RPBE//rev-vdW-DF2 run on surface reaction H2O(ads) + I(ads) → HI(ads) + OH(ads) on Si-terminated hexagonal MoSi2(10-11) (remark: not checked against measurements; the surface itself rearranges) finished: energy of reaction with all species adsorbed separately = 0.41 eV
PBE0-D3(BJ)//ωB97X-D3(BJ) run on the gas-phase dissociative ionization e⁻ + MoBr2(CO)3 → MoBr(CO)3 + Br⁺ + 2 e⁻ (remark: not checked against measurements; a ground state's spin is unsure) finished: reaction threshold energy from thermochemistry at 0 K = 14.33 eV